Crystal, Symmetry, Case, Method, Result
Al, Fm-3m, "under a constant hydrostatic pressure of 8 GPa, in shear on (111) along [11-2], other stresses relaxed, stress and strain counted from the hydrostatic state", r²SCAN, strain enthalpy ΔH at shear strain γ = 1.4% 0.5 meV atom⁻¹; strain enthalpy ΔH at shear strain γ = 3.5% 3.1 meV atom⁻¹; strain enthalpy ΔH at shear strain γ = 7% 11.8 meV atom⁻¹; strain enthalpy ΔH at shear strain γ = 10.5% 24.8 meV atom⁻¹; strain enthalpy ΔH at shear strain γ = 14% 40.1 meV atom⁻¹
ruthenium metal, "P63/mmc, no. 194", "relaxed [0001] tensile loading at a fixed hydrostatic pressure of 4 GPa, with the pressurized crystal as the stress and strain reference", r²SCAN, H(ε = 1%) − H(ε = 0) in tension 2.5 meV atom⁻¹; H(ε = 2.5%) − H(ε = 0) in tension 15.2 meV atom⁻¹; H(ε = 5%) − H(ε = 0) in tension 57.9 meV atom⁻¹; H(ε = 7.5%) − H(ε = 0) in tension 123.8 meV atom⁻¹